Computed values

When the (001) face of zinc tungstate (ZnWO4) in #13 (5.0 Å film) is calculated with HSE06@PBE, the electron affinity is 3.30 eV.